Computed values

r²SCAN with HSE06's shift run on amorphous Ge32Se28Te21S19 (remark: a learned potential made the glass; this method failed a lab check: Tauc gap, between like materials) finished: calculated Tauc bandgap Eg = 1.16 eV
r²SCAN+rVV10 run on a-Al19.4Hf17.2O63.4 (remark: a learned potential made the glass) finished: mass density (ρ) = 6.662 g/cm3, modulus of elasticity = 149 GPa, average cation coordination number = 5.49, mean bond length ⟨d⟩ = 1.974 Å, E_form = -3.48 eV/atom
DFT (r2SCAN) run on a-In25.6Zn11.2Sn4.5O58.7 (remark: a learned potential made the glass) finished: dielectric constant κ (static) = 15.5
DFT (r2SCAN) run on a-Hf20.7Si8.3Zr4.3O66.7 (remark: a learned potential made the glass) finished: dielectric constant κ (static) = 13.3
r²SCAN+rVV10 run on a-GeTeSe (atomic ratio Ge:Te:Se = 13:45:42) (remark: a learned potential made the glass) finished: mass density (ρ) = 5.018 g/cm3, modulus of elasticity = 18.3 GPa, mean coordination number (MCN) = 2.40, mean bond length ⟨d⟩ = 2.574 Å, E_form = -0.00877 eV/atom
r²SCAN+rVV10 run on amorphous Zn59Ga30Hf11 oxide (remark: a learned potential made the glass) finished: mass density (ρ) = 6.095 g/cm3, modulus of elasticity = 106 GPa, average cation coordination number = 4.52, mean bond length ⟨d⟩ = 1.975 Å, E_form = -2.02 eV/atom
r²SCAN+rVV10 run on a-Si26Zr5Ca4.6O59.9N4.5 (remark: a learned potential made the glass) finished: mass density (ρ) = 2.881 g/cm3, modulus of elasticity = 78.1 GPa, average cation coordination number = 4.53, mean bond length ⟨d⟩ = 1.859 Å, E_form = -2.96 eV/atom
r²SCAN+rVV10 run on amorphous Si83Zr17 oxide (remark: a learned potential made the glass) finished: mass density (ρ) = 2.662 g/cm3, modulus of elasticity = 70.5 GPa, average cation coordination number = 4.23, mean bond length ⟨d⟩ = 1.710 Å, E_form = -3.05 eV/atom
DFT (r2SCAN) run on amorphous Ge16Se54S30 (remark: a learned potential made the glass) finished: dielectric constant κ (static) = 6.34
DFT (r2SCAN) run on a-Si31Ba3.4O65.5 (remark: a learned potential made the glass) finished: dielectric constant κ (static) = 5.06
r²SCAN with HSE06's shift run on a-SiSbTeSe (atomic ratio Si:Sb:Te:Se = 39:19:11:31) (remark: a learned potential made the glass) finished: refractive index (1550 nm) = 3.289
r²SCAN+D3 run on a-GeSbSe (atomic ratio Ge:Sb:Se = 14:25:61) (remark: a learned potential made the glass) finished: E_form = -0.192 eV/atom
DFT (r2SCAN) run on a-Hf29.1Ta3.6O67.3 (remark: a learned potential made the glass) finished: dielectric constant κ (static) = 20.6
DFT (r2SCAN) run on amorphous Hf67Zr33 oxynitride with 14% N (remark: a learned potential made the glass) finished: dielectric constant κ (static) = 21.1
DFT (r2SCAN) run on a-In27.7Si4.6Sn3.8Hf1.9O62 (remark: a learned potential made the glass) finished: dielectric constant κ (static) = 14.6
DFT (r2SCAN) run on a-Ti26.2Nb6.1O67.7 (remark: a learned potential made the glass) finished: dielectric constant κ (static) = 29.0
DFT (r2SCAN) run on a-WMoN (atomic ratio W:Mo:N = 61:14:25) (remark: a learned potential made the glass) finished: mass density (ρ) = 15.30 g/cm3, mean coordination number (MCN) = 10.4, mean bond length ⟨d⟩ = 2.714 Å, E_form = 0.131 eV/atom
DFT (r2SCAN) run on a-Sn17.5Hf8.4Si3.9W2.6O67.5 (remark: a learned potential made the glass) finished: dielectric constant κ (static) = 13.2
r²SCAN with HSE06's shift run on a-Ta16.5Hf7.6Zr6.4O69.4 (remark: a learned potential made the glass) finished: calculated Tauc bandgap Eg = 4.78 eV, refractive index (633 nm) = 2.132
r²SCAN with HSE06's shift run on a-GeSiSe (atomic ratio Ge:Si:Se = 29:33:38) (remark: a learned potential made the glass) finished: refractive index (1550 nm) = 3.287
DFT (r2SCAN) run on a-Zr29.1Mg4.4Sr2.9O59.8N3.8 (remark: a learned potential made the glass) finished: dielectric constant κ (static) = 22.8
r²SCAN+rVV10 run on amorphous Hf78Al22 oxynitride with 17% N (remark: a learned potential made the glass) finished: mass density (ρ) = 8.636 g/cm3, modulus of elasticity = 167 GPa, average cation coordination number = 5.87, mean bond length ⟨d⟩ = 2.072 Å, E_form = -3.26 eV/atom
r²SCAN with HSE06's shift run on amorphous Ta55Nb45 oxide (remark: a learned potential made the glass) finished: calculated Tauc bandgap Eg = 4.33 eV, refractive index (633 nm) = 2.096
r²SCAN+rVV10 run on amorphous As42Sb7S38Se13 (remark: a learned potential made the glass) finished: mass density (ρ) = 3.812 g/cm3, modulus of elasticity = 15.8 GPa, mean coordination number (MCN) = 2.50, mean bond length ⟨d⟩ = 2.384 Å, E_form = -0.0574 eV/atom